Calculated properties

Within DFT (PBEsol), CaBAs [No. 12] is found to have a ΔH_f of 0.25 eV/atom.